Calculated properties

At the HISS level, a Si dangling bond (backed by two N and one O) with P in place of the Si near the interface of Si2N2O on Si(001) (3.4 Å into the amorphous Si2N2O from interface 2) (remark: one site in one model; shallow levels aren't counted) shows a thermodynamically stable charge state across the entire band gap of Si of 0.00 e.
At the r²SCAN+rVV10 level, the reaction H* + H* → H2(g) (recombinative desorption) at two bonded surface atoms (Al-H and Sb-H) on otherwise adsorbate-free AlSb(110) surface (periodic surface cell, 1.61 nm²) shows a ZPE correction to the barrier of -0.05 eV and a ZPE contribution to the reaction energy, taken to the separated products of -0.09 eV.
At the PBEsol level, an adsorbed Co monomer at a type-B step (triangular microfacet) on Zr(0001) (remark: functionals disagree on its spin) shows an energy at the lower step edge relative to the terrace of -0.568 eV.
At the rev-vdW-DF2 level, subsurface interstitial P under the Ru(10-10) surface (1.4 P atoms/nm², most stable site 2.15 to 4.3 Å deep) (remark: this method missed its lab check on pure metals; metastable, as a structure with a displaced host atom lies over 1 eV lower) shows an energy of absorption per P atom from PH$_3$ gas with release of 3/2 H$_2$ gas (negative if exothermic) of 2.95 eV and an energy with respect to surface-adsorbed P of 5.61 eV.
According to PBEsol ΔSCF on r²SCAN geometries, an added Al atom (bonded to 1 O at 1.93 Å and 8 Mo at 2.71 to 3.14 Å; in the electrode's outer plane) at Al on Mo's site (in the electrode's outer plane) in a stack of monoclinic HfO$_2$(010) film contacted on both sides by Mo(110) (remark: atoms' shifts narrowly missed their lab check; one small model of the interface; the oxide's binding energies are probably too high) has an Al 2p core-electron binding energy (CEBE) from the Fermi level, with one-line calibration to experiment of 73.17 eV.
At the LAK on r²SCAN geometries level, a Ga atom (bonded to 5 O; to 4 O without the defect; 2.67 Å from the defect) at interstitial H (charge -1; as a hydroxyl; nearest metals Ga at 2.4 Å, Ga at 2.7 Å, Ga at 2.7 Å, Zn at 2.7 Å and Zn at 2.7 Å) in amorphous multicomponent oxide with In, Ga and Zn cations in a mole ratio of 1:3:2 (remark: such values missed their lab check; a learned potential made the glass; metals trap two of the electrons, and in HSE06 such forms are almost never as stable as charge +1; includes a lasting rearrangement of the glass) shows a ⁷¹Ga C_Q of 19.1 MHz.
At the HSE06 level, chlorine substituting for oxygen in amorphous indium zinc oxide with In:Zn = 1:3 (remark: a learned potential made the glass; not checked against measurements; a lower hop is often missed; one hop doesn't show how mobile it is) shows a σ(E$_m$,min) over sites, Cl single hop, q = +1 of 0.84 eV.
According to optB86b-vdW on r²SCAN geometries, nickel impurity atoms dissolved in NbN (#187) (chemical-potential range limited by precipitation of the pure elements or by vacancies forming spontaneously, without other compounds as competing phases) (remark: not checked against measurements) has an activation energy for interstitial diffusion at equilibrium under Nb-rich conditions, referenced to the most stable site of 6.12 eV and an activation energy for interstitial diffusion at equilibrium under N-rich conditions, referenced to the most stable site of 8.79 eV.
At the RPBE//rev-vdW-DF2 level, atomic I adsorbed on Si-terminated NiSi2(111) precovered with 5.2 CH2CHCH2 per nm² (1.15 nm² cell) (remark: the same calculation in rev-vdW-DF2 missed its lab check on clean surfaces; the surface itself rearranges; the layer has a lower arrangement that the search missed; the search may have missed a lower arrangement of the layer) shows a binding energy to the surface (negative if bound) of -1.24 eV and a ΔE$_{ads}$ relative to the clean surface (positive = weaker adsorption) of 0.83 eV.
At the HSE06 level, a substitutional As dopant complexed with the C self-interstitial (As$_{\mathrm{C}}$–C$_{\mathrm{i}}$) in C (#227) (charge +2, spin 1/2, about Cs symmetry, nucleus: As with 4 C at 1.78 to 1.82 Å, part of the defect, 2.35 Å from the atom with the most spin) (remark: the isotropic part lacks core polarization; in a test radical the isotropic part was over 25% off the all-electron value) shows an isotropic hyperfine coupling to arsenic-75 of -42.6 MHz and an axial hyperfine interaction parameter b for ⁷⁵As (where A∥ = a + 2b) of -4.32 MHz.
According to HSE06, Si at an interstitial site (Si$_{\mathrm{i}}$) in AlInP$_2$ (#115) (remark: a lower state may be missing; this method missed its lab check) has a trap level E$_t$ − E$_v$ (0/+2) of 1.17 eV and a trap depth E$_c$ − E$_t$ (0/+2) of 1.10 eV.
At the RPBE//rev-vdW-DF2 level, the reaction Al(C$_2$H$_5$)$_3$* + CuI* → Al(C$_2$H$_5$)$_3$I* + Cu* on Al/Cu-terminated θ-CuAl$_2$(101) (remark: this method puts whole depositions too far uphill) shows a reaction energy for separately adsorbed reactants and products of 0.06 eV.
According to rev-vdW-DF2 on r²SCAN+rVV10 geometries, one NH3 molecule in silicon-rich a-SiN:H ([H] = 13 at.%, cell composition Si$_{52}$N$_{56}$H$_{16}$) (at the bottleneck of one simulation cell, centered 1.57 Å from the nearest atom of the unperturbed glass, shortest guest–host contact H···H 1.31 Å) (remark: not checked against measurements; the glass is a bond-switching model; bonds of the glass change; for the intact gas, which may also react with the glass; the gas only turns or shifts at the saddle; a lower path may be missing) has a permeation energy barrier ΔE$_{perm}$ (top of the easiest pathway through the glass, with the free gas as zero) of 3.37 eV and a diffusion barrier (highest point on the lowest-barrier path through the glass, relative to the lowest-energy site) of 4.24 eV.
According to PBEsol ΔSCF on r²SCAN+rVV10 geometries, a Cl atom (bonded to Si) of intact adsorbed SiCl4 on bare cubic TaN(100), distorted (coverage 0.65 per nm²) (remark: not checked against measurements; the thin slab distorts; the surface is metastable, as it has a lower form; partly dissociated, with a bond stretched by over 18%; the slab is probably too thin, so it may be 0.4 eV off; at best metastable, as a reacted form is lower) has a BE(Cl 2p3/2) + Φ(adsorbate-free surface) − BE(Cl 2p3/2, Cl bonded to Si in SiCl$_4$ gas) of -3.54 eV.
At the LDA level, Ti-site co-substituted CaTiO$_3$ perovskite (1 Mg + 2 Nb, 8-f.u. cell) (lowest-energy config. found, stress = 0, SG P1, pseudocubic a ≤ b ≤ c, single domain, 0 K, const. strain) (remark: the same calculation in r2SCAN+rVV10 missed its lab check; the cell is polar, so this may be a frozen ferroelectric's response; r2SCAN+rVV10 overestimates undoped CaTiO3's permittivity) shows an avg. static dielectric constant κ of 129, a static relative permittivity along the a axis of 144, a total (electronic + ionic) dielectric constant along b of 172 and a static dielectric constant along c of 72.1.
According to DD-PBE0 on HSE06 geometries, a F atom occupying an O lattice site complexed with a Ga atom occupying a Zr lattice site (F$_{\mathrm{O}}$–Ga$_{\mathrm{Zr}}$) in monoclinic ZrO$_2$ (#14) (charge +1, spin 1/2, on the O site with 3 Zr at a mean 2.09 Å, about C1 symmetry, nucleus: Ga with 5 O at 1.90 to 2.12 Å, part of the defect, 2.12 Å from the atom with the most spin) (remark: a lower, rearranged state exists; the sign means little, as η is near 1) has a nuclear quadrupole coupling constant (NQCC) of gallium-69 of 21.7 MHz.
At the PBEsol ΔSCF on r²SCAN+rVV10 geometries level, a Si atom (in Cl4Si2; bonded to 2 Cl and Si, and to N of the surface; one of 2 alike) of reacted Si2Cl6 (split into Cl4Si2 (on Ga and N) and 2 × Cl (on Ga)) on GaN(10$\bar{1}$0) (clean surface) (at a coverage of 1.01/nm²) (remark: not checked against measurements; other products may be lower) shows a Si 2p3/2 CLS vs. the Si site with 3 Cl and one Si as bonded neighbors in gas-phase Si$_2$Cl$_6$ of -1.66 eV.
According to a mean-field microkinetic model on r²SCAN+rVV10//rev-vdW-DF2 (worse than guessing on published processes), thermal ALD of NbSi2 on Si-terminated NbSi2(10-12) from Nb(N(CH3)2)5, then SiH4 (doses: 10 Pa for 2 s then 100 Pa for 10 s, with 5 s purges) (remark: this model missed its lab check; growth from the precursor alone may be false; the model has no sink for the precursor's carbon, so any that stays limits growth; saturation is unsure, as dense layers rebuild the surface; no growth of NbSi2, with solid Si3N4 favoured; that may be false, as this functional puts deposition too far uphill) has a net Nb loading per cycle at T = 100 °C of 0.00 atoms/nm² and a net Si loading per cycle at T = 100 °C of 0.0066 atoms/nm².
According to ωB97M-V//ωB97X-D3(BJ), the gas-phase dissociation Pt(CO)2(py)⁺ → Pt(CO)(py) + CO⁺ (py: pyridine) (remark: not checked against measurements) has a ΔE of dissociation at 0 K of 7.89 eV.
According to r²SCAN, an O atom (bonded to 1 In and 2 Ga; to 1 In, 2 Ga and 1 Zn without the defect; 3.48 Å from the defect) at interstitial H (charge -1; as a hydroxyl; nearest metals Zn at 2.2 Å, Ga at 2.2 Å, In at 2.7 Å, Zn at 2.8 Å and Ga at 3.1 Å) in amorphous multicomponent oxide with In, Ga and Zn cations in a mole ratio of 1:2:1 (remark: not checked against measurements; a learned potential made the glass; metals trap two of the electrons, and in HSE06 such forms are almost never as stable as charge +1; without the cell's charged background, about 0.2 eV higher per unit of positive charge; with the core hole its sign may differ) has an initial-state O 1s binding energy relative to the average for oxygen in the defect-free film of -0.11 eV and an initial-state oxygen 1s core-electron binding energy minus that of the same atom without the defect of -0.58 eV.
According to r²SCAN, F occupying the oxygen site in amorphous 2:1:3 In-Ga-Zn oxide (O site, d(Zn–O) = 1.88, 1.92 Å and d(In–O) = 2.04 Å in the defect-free cell) (remark: a learned potential made the glass; not checked against measurements; one site in one model; includes a lasting rearrangement of the glass) has a Fermi level, counted upwards from the conduction band minimum, at which the ion takes two electrons and parts into a neutral O vacancy and a distant ion (charge +1) of 0.88 eV.
According to RPBE on rescaled r²SCAN geometries, a substrate-free layer, 0.59 nm thick, parallel to the (001) plane of TaAs (#109) (4 atomic layers thick, inequivalent surfaces, Ta-terminated top covered by an ordered fluorine overlayer at 8.4 atoms nm⁻²) (remark: not checked against measurements) has a [E(slab + n F) − E(slab) − (n/2) E(F$_2$)]/n without ZPE of -4.77 eV.
According to DD-r²SCAN, a Fe atom occupying a B lattice site (Fe$_{\mathrm{B}}$) in cubic BAs (lowest-energy structure taken separately for each charge) (remark: not checked against measurements) has a P$_{min}$ (q = -1, E$_F$ at VBM), lowest principal value of the elastic dipole tensor P$_{ij}$ (P > 0 for expansion) of 12.6 eV, a middle principal elastic dipole moment at charge -1, Fermi level at VBM (sign convention: positive expands the crystal) of 12.6 eV and a maximum eigenvalue of the elastic dipole tensor P$_{ij}$ for q = -1 and E$_F$ = E$_{VBM}$ (positive = expansive) of 15.1 eV.
According to HSE06, a Li atom occupying an Al lattice site complexed with an Y atom occupying an Al lattice site (Li$_{\mathrm{Al}}$–Y$_{\mathrm{Al}}$) in wurtzite AlN (#186) (lowest-energy structure taken separately for each charge) (remark: not checked against measurements) has a P$_{min}$ (q = -2, E$_F$ at VBM), lowest principal value of the elastic dipole tensor P$_{ij}$ (P > 0 for expansion) of 0.3 eV, a middle principal elastic dipole moment at charge -2, Fermi level at VBM (sign convention: positive expands the crystal) of 32.7 eV and a maximum eigenvalue of the elastic dipole tensor P$_{ij}$ for q = -2 and E$_F$ = E$_{VBM}$ (positive = expansive) of 33.9 eV.
According to rev-vdW-DF2, the band of the Ga-O stretch of OH bonded to Ga (one mode per cell) at the reacting site after the step O-SiH2(NHtBu)* + H2O → O-SiH2(OH)* + tBuNH2 (earlier: SiH2(NHtBu)2 binds at O-H and loses NHtBu as tBuNH2) on a-InGaZnO$_4$ (6.9 OH/nm²) (supercell cross-section 1.2 nm²) (remark: not checked against measurements; one small patch, and a learned potential made the glass; the product may have lower forms) has an I$_{IR}$ per cell (E ⊥ surface) of 6.9 km/mol.
At the r²SCAN+rVV10 level, Sr adatom on freestanding 1T-PtSe$_2$ (monolayer) with an isolated Pt vacancy (where the adatom comes to rest from above, 2D periodic sheet model with 47 atoms) shows a HOMO energy relative to the vacuum level on the atom's side of -4.57 eV and a lowest unoccupied eigenvalue aligned to the electrostatic vacuum potential on the atom's side of -3.85 eV.
According to r²SCAN+rVV10, an unsupported 6-cation-layer Hf$_{0.5}$Zr$_{0.5}$O$_2$ ($\bar{1}$11) slab cleaved from the monoclinic P21/c phase (alternate hafnium and zirconium planes, bare faces, 2 dysprosium in place of hafnium and 1 oxygen vacancy per 44 Å² cell, dopants in the second cation layer) (remark: not checked against measurements; includes a move of the O vacancy to the surface; the k-mesh can miss a band edge; 4f levels left out) has an ionisation energy I for the face near the dopant sites of 6.41 eV, an ionisation potential of the surface furthest from the dopants of 6.81 eV, a dopant-side electron affinity of 2.35 eV, an electron affinity χ on the far side of the film of 2.75 eV and a calculated band gap (counting any surface states) of 4.07 eV.
At the PBEsol on r²SCAN+rVV10 geometries level, a shorted capacitor of polar (Pca21) Hf0.5Zr0.5O2 (001) between Si-ended CoSi2(001) electrodes (8 cation planes thick, ordered alloy, fluorite-type CoSi2 strained to fit the film, abrupt single-domain model, polarization counted from cubic fluorite, with 1/2 H added for each outermost cation at its top interface, polarized toward the top interface) (remark: not checked against measurements; the electrode is strained by up to 5.1%) shows a Φ$_n$(top interface) − Φ$_n$(stoichiometric top interface) of -0.45 eV.
At the HSE06 on r²SCAN+rVV10 geometries level, rocksalt-structured ZnO with substitutional Ge (4.17% of cation sites) and charge-compensating cation vacancies (4.17% of cation sites) (zero pressure, one Zn$_{44}$Ge$_2$O$_{48}$ SQS) (remark: this method missed its lab check) shows a calculated band gap (counting any defect levels) of 2.87 eV.
According to RPBE//rev-vdW-DF2, SiH2OCH3 adsorbed on Si-terminated HfSi(210) (axes b < c < a) (remark: the same calculation in rev-vdW-DF2 missed its lab check) has a formation energy relative to CH$_4$(g), H$_2$O(g), SiH$_4$(g) and H$_2$(g) of 0.15 eV.
According to r²SCAN, a free-standing 0.62 nm diameter [10-10] nanowire of Ta2N (P-3m1) (12 atoms per repeat, as Ta8N4) (remark: not checked against measurements; magnetic here, unlike the bulk, perhaps spuriously) has an energy per atom relative to the bulk crystal at 0 K of 1.803 eV atom⁻¹ and an effective surface energy γ$_{eff}$ at 0 K (excess energy per nominal area) of 3.35 J/m2.
According to HSE06, near-interface O vacancy in HfSiO$_4$/Si(001) (7.4 Å into the amorphous HfSiO4 from interface 2, the lower (001) face of Si against HfSiO4, at a site bonded to 1 Hf + 1 Si, Fermi level at the VBM of Si, against O2 molecules) (remark: one site in one model; not converged with the cell's size; a lower structure may be missing; not checked against measurements) has a formation energy (q = +2) of 5.50 eV.